Calculated properties

Ru-99 Mossbauer data on orthorhombic Ta2Ru3Sn intermetallic (Pmmm) was studied in r2SCAN meta-GGA, where its average isomer shift relative to Ru metal equals -0.21 mm/s.